First-principles data

## gas-phase reaction MoO2Br2 + NH3 → MoO2Br(NH2) + HBr
transition-state theory on ωB97M-V//PBE0-D3(BJ) results
remark: not checked against measurements; the barrier from the reactants' complex may be much higher
log10 of the pseudo-first-order rate constant in s⁻¹ at 100 Pa of co-reactant and 200 °C: -5.8
log10 of the pseudo-first-order rate constant in s⁻¹ at 100 Pa of co-reactant and 300 °C: -4.3
log10 of the pseudo-first-order rate constant in s⁻¹ at 100 Pa of co-reactant and 400 °C: -3.2

## polar orthorhombic (Pca21) Hf0.5Zr0.5O2 with Ba on 3.12% of the cation sites and compensating vacancies on 1.56% of the O sites, (001) film at -1% biaxial strain, one quasi-random Zr16Hf15BaO63 cell
r2SCAN+rVV10 results
remark: not checked against measurements
mean strain-clamped static permittivity, electronic plus ionic: 22.4
clamped out-of-plane dielectric constant of the film (static): 24.4
ε_∞ (mean): 4.88
clamped static relative permittivity along a (long axis): 19.8
clamped static relative permittivity along b: 23.0
static dielectric constant parallel to the polarization axis c at constant strain: 24.4

## rutile-type TiO2 with 1 substitutional Zn on the Ti sublattice and 1 vacancy on the O sublattice per 12-formula-unit cell, lowest arrangement found, stress-free, space group Pm
r2SCAN+rVV10 results
remark: not checked against measurements
theoretical E_gap: 2.41 eV

## N dopant at the O site of amorphous In-Ga-O with cation ratio In:Ga = 2:1
HSE06 (relaxed in HSE06) results
remark: a learned potential made the glass; not checked against measurements, and a related check on crystals missed; the sites that gave a value needn't be typical
SD over sites of the energy of incorporation from ½N2 into an existing oxygen vacancy (charge 0 before, -1 after, Fermi level at the conduction band edge): 0.65 eV
SD over sites of the energy of incorporation from ½N2 into an existing oxygen vacancy (charge +2 before, -1 after, Fermi level at the conduction band edge): 0.70 eV

## gaseous PMe2(NCO), name: (isocyanato)dimethylphosphine
CCSD(T)//ωB97X-D3(BJ) results
remark: not checked against measurements
ionisation energy (vertical): 9.01 eV
adiabatic ionisation energy: 8.28 eV

## surface reaction cyclo[C(C(CH2)2)CCHC(CH3)CHCH](a) → cyclo[C(C(CH)(CH2))CCHC(CH3)CHCH](a) + H(a) on the Ru(10-15) facet
rev-vdW-DF2 results
remark: not checked against measurements
energy of reaction with all species adsorbed separately: -0.37 eV

## initially clean Ge(100)-p(2×2) with buckled dimers after adsorption of 1.6 F atoms per nm², removal of one surface atom as GeF(g), 1.28 nm² cell
rev-vdW-DF2//r2SCAN+rVV10 results
remark: not checked against measurements; an upper bound
E_rem, lowest value among the sites found, any ligands sourced from the surface: 3.55 eV

## Σ3 (112) symmetric tilt grain boundary about the [1-10] axis in CsCl-type NiAl, with Cl substituting for Ni, 2.49 solute atoms per nm²
LAK + Landauer transport results
remark: the same calculation in r2SCAN missed its lab check on pure metals' clean boundaries; the solute changed the boundary's structure
increase in resistance-area product over the clean boundary: 0.52 fΩ m²
AR: 0.826 fΩ m²
mean reflection coefficient for electrons: 46.3 %
Landauer conductance per unit cross-sectional area: 0.5609 ×10¹⁵ S/m²

## BI3/Mo(110)
r2SCAN+rVV10//rev-vdW-DF2 results
remark: the same calculation in rev-vdW-DF2 missed its lab check; some starts fell apart, so it may be short-lived
E_ads (negative if bound): -1.71 eV
E_f [HI(g)/BH3(g)/H2(g) reference]: -3.38 eV

## cubic iridium (Ir) (space group Fm-3m), off-center H_Ir
LAK + defect scattering theory results
dilute-limit defect resistivity per at.%: 4.45 μΩ cm per at.%

## elementary step SiCl2CH3* + * → CH3* + SiCl2* on Si-terminated TiSi2(111) in the C54 phase
RPBE//rev-vdW-DF2 results
remark: not checked against measurements
energy of reaction with all species adsorbed separately: 0.32 eV

## tetragonal (P42/nmc) ZrO2:Ga with Ga at a cation-site fraction of 12.5% and compensating V_O at an O-site fraction of 3.12%, clamped to the polar phase's (111) plane at -2% biaxial strain, in its own lowest orientation, one quasi-random Zr28Ga4O62 cell
PBEsol results
remark: not checked against measurements; the tetragonal cell is distorted, and is tetragonal only on average
ε_∞ (mean): 5.37

## amorphous In-Ga-Zn-O (In:Ga:Zn = 4:1:1), 102 O atoms, defect-free, quenched sample 2
r²SCAN results
remark: not checked against measurements; a learned potential made the glass
standard deviation of the initial-state O 1s core-level shift across atoms: 0.29 eV
min. O 1s ΔE_B (initial state, vs. mean): -0.67 eV
maximum ΔE_B(O 1s) (initial-state, relative to the atoms' mean): 0.87 eV

## SiOCH, modeled as methylated amorphous SiO2 with 2.8 Si-CH3 and 1.4 OH per nm², reaction O-H* + MoCl5 → O-MoCl4* + HCl at a full inhibitor layer of acetic acid (bound by AcOH + OH* → C2H3O2* + H2O; 0.7 per nm²), 1.45 nm² cell, gas at 10 Pa
transition-state theory on r2SCAN+rVV10 results
remark: not checked against measurements; one patch of a glass that a learned potential made; the slab may have a lower form; with estimated vibrations
base-10 logarithm of the per-site net rate in s⁻¹ at 250 °C, assuming no competing reactions: -16.3
base-10 logarithm of the per-site net rate in s⁻¹ at 400 °C, assuming no competing reactions: -12.9
base-10 logarithm of the per-site net rate in s⁻¹ at 550 °C, assuming no competing reactions: -10.7

## gas-phase reaction Sc(nacnac)3 → Sc(nacnac)2 + nacnac, nacnac: N,N'-dimethyl-2,4-pentanediiminato
PBE0-D3(BJ) results
remark: not checked against measurements; the functionals disagree widely
ΔH_diss(298 K) of the bond: 382.3 kJ mol⁻¹
molar reaction entropy Δ_rS_m at 298 K and 1 bar: 247 J/(mol K)

## one gold atom on free-standing monolayer 1H-MoSe2 with one molybdenum vacancy
r2SCAN+rVV10 results
remark: this method missed its lab check
E_bind at the most favourable binding site, free-atom reference, positive when bound: 4.33 eV
energy of the transition state for crossing the sheet, with the free atom as zero: -4.32 eV
adsorption energy at the most stable site relative to bulk Au, negative if more stable than the bulk: -0.51 eV
energy relative to bulk Au at the transition state for passing through: -0.50 eV
energy of the lowest-energy site referenced to the adatom on the pristine sheet: -3.29 eV
transition-state energy for passing through the sheet, relative to an adatom on the pristine sheet: -3.28 eV

## monoclinic hafnium dioxide, Cr atom occupying a Hf lattice site (Cr_Hf), charge +1, spin 1/2, about C1 symmetry, nucleus: Hf with 7 O at 2.05 to 2.28 Å, 3.32 Å from the atom with the most spin
PBEsol on HSE06 geometries results
remark: hardly checked against measurements for such a metal; the isotropic part lacks core polarization
A_iso(¹⁷⁷Hf): 16.0 MHz
¹⁷⁷Hf dipolar HFC A_dip (A∥ = A_iso + 2A_dip): 1.06 MHz

## monoclinic indium gallium zinc oxide (InGaZnO4) (space group P2/m), N–H defect pair (N_O–H_i), with its cations ordered, in its lowest form at each charge
r²SCAN results
remark: not checked against measurements
relaxation volume in charge state 0: 4.6 Å³
slope of the defect formation energy versus biaxial strain in the (001) plane (tensile positive) for charge state 0: 5 meV/%
strain coefficient of the formation energy for uniaxial stress along [100], tension positive, charge state q = 0: 3 meV/%

## a-Ga-Zn-O (cation ratio Ga:Zn = 1:5), Zn atom (bonded to 4 O; 2.67 Å from the defect) at interstitial H (charge +1; as a hydroxyl; nearest metals Zn at 2.3 Å, Zn at 2.4 Å, Zn at 2.5 Å, Zn at 2.7 Å and Zn at 2.7 Å)
r²SCAN results
remark: such values missed their lab check; a learned potential made the glass; includes a lasting rearrangement of the glass; the sign means little, as η is near 1
⁶⁷Zn C_Q: 17.2 MHz
electric-field-gradient (EFG) asymmetry η: 0.97

## elemental silicon-I, substitutional Sc dopant (Sc_Si), charge -1, no free-carrier scattering, 1e20 defects/cm³
r2SCAN + T-matrix and Boltzmann transport results
remark: this method missed its lab check on dopants that give free carriers; its structure depends on the supercell's size
lattice contribution to thermal conductivity at 300 K including boundary scattering with L_b = 20 nm: 12.4 W m⁻¹ K⁻¹
lattice contribution to thermal conductivity at 300 K including boundary scattering with L_b = 100 nm: 22.5 W m⁻¹ K⁻¹
lattice contribution to thermal conductivity at 300 K including boundary scattering with L_b = 1000 nm: 33.9 W m⁻¹ K⁻¹

## RhCl(CO)2* → Rh(CO)2* + Cl* on Rh(111) precovered with 11.9 H/nm², 1.01 nm² cell
harmonic transition-state theory on rev-vdW-DF2 results
remark: this method missed its lab check on clean surfaces' barriers; may be too fast, as any rise to the separated fragments isn't counted
lg(k_fwd/s⁻¹) at 200 °C: 9.7
lg(k_fwd/s⁻¹) at 300 °C: 10.3
lg(k_fwd/s⁻¹) at 400 °C: 10.7
log10 of the reactive sticking probability at 300 °C, assuming no blocking by the layer: 0.0

## amorphous In-Ga-Zn-O (In:Ga:Zn = 2:1:1), Ga atom (bonded to 4 O at 1.81 to 1.88 Å), defect-free, quenched sample 2
r2SCAN with semicore states results
remark: such values missed their lab check; a learned potential made the glass; the sign means little, as η is near 1
nuclear quadrupole coupling constant C_Q of ⁷¹Ga: -16.4 MHz

## hexagonal aluminium nitride (AlN) (space group P6_3mc), substitutional Ti solute on the Al site at the (0001) growth fault (I1), charge +1
r²SCAN results
Bader charge of Ti at the site nearest the fault plane: 2.05 e
distance between titanium and its closest atom, for Ti on the site nearest the fault plane: 1.914 angstrom
Bader charge of Ti far from the fault: 2.05 e
shortest bond length of Ti in the bulk-like region away from the fault: 1.916 angstrom

## orthorhombic nickel monosilicide (NiSi) (space group Pnma), Fe atom occupying a Si lattice site (Fe_Si)
optB86b-vdW on r2SCAN geometries results
remark: not checked against measurements
E_sol(Fe), μ_Fe = E_bulk(Fe), μ_Si = E_bulk(Si): 1.74 eV